* Ta6AuAg (space group Pm-3): SevenNet-l3i5 (machine-learned potential) bulk modulus B0 191 GPa
* PtCo3Ge4 (space group Pm): PET-OMat-S (machine-learned potential) bulk modulus B0 150 GPa